Q: What does r2SCAN+rVV10//rev-vdW-DF2 give for the reaction SiH2I* → SiHI* + H* on Si/Ti-terminated C54-TiSi2(131) (axes a < b < c) (remark: the same calculation in rev-vdW-DF2 missed its lab check; the barrier may be too low, as DFT didn't follow the whole path)?
A: The activation energy (E$_{a}$) relative to the adsorbed reactant state is 0.46 eV.

Task: estimate the RPBE//rev-vdW-DF2 result for O elimination from cyclo[C(CH$_{2}$CH$_{3}$)(O)CHCHCHCH]* to give (EtCp)* + O* on Ir(111).
Answer: activation energy (E$_{a}$) relative to the adsorbed reactant state 1.05 eV

Task: estimate the RPBE//rev-vdW-DF2 result for the reaction OBO* → BO* + O* on Mo(110).
Answer: activation energy (E$_{a}$) relative to the adsorbed reactant state 0.63 eV

Task: estimate the RPBE//rev-vdW-DF2 result for the surface reaction CH$_{3}$C(O)$_{2}$CHC(CH$_{3}$)O(ads) → acac(ads) + O(ads) on Ru(10-15) (acac: acetylacetonate).
Answer: activation energy (E$_{a}$) relative to the adsorbed reactant state 0.20 eV

Q: What does RPBE//rev-vdW-DF2 give for the reaction cyclo[C(CH3)CH2CH2CHCH]* → MeCpH* + H* on Rh(111) (MeCpH: 1-methylcyclopentadiene) (remark: the saddle is mainly another motion than the bond's breaking)?
A: The activation energy (E$_{a}$) relative to the adsorbed reactant state is 0.40 eV.

Q: What does r2SCAN+rVV10//rev-vdW-DF2 give for the reaction MoOBr* → MoBr* + O* on Si-terminated tetragonal MoSi2(112) precovered with 12.1 O per nm² (1.24 nm² cell) (remark: the same calculation in rev-vdW-DF2 missed its lab check on clean surfaces' barriers; the surface itself rearranges; the layer rearranges into a higher form than its reference, and a lower one may exist; the layer has a lower arrangement that the search missed; the barrier may be too high, as the path starts above the reactants' lowest state; may include a further rebuilding of the surface)?
A: The activation energy (E$_{a}$) relative to the adsorbed reactant state is 2.30 eV.

Task: estimate the RPBE//rev-vdW-DF2 result for decomposition of adsorbed Ni(PF$_{3}$)$_{3}$ to adsorbed Ni(PF$_{3}$)$_{2}$ and adsorbed PF$_{3}$ on Al/Ni-terminated NiAl(110) (remark: an earlier saddle may be higher).
Answer: activation energy (E$_{a}$) relative to the adsorbed reactant state 0.23 eV

Q: What does RPBE//rev-vdW-DF2 give for the reaction Al(acac)I* → AlI* + acac* on Al-terminated θ-CuAl2(001) (acac: acetylacetonate) (remark: the surface itself rearranges)?
A: The activation energy (E$_{a}$) relative to the adsorbed reactant state is 1.05 eV.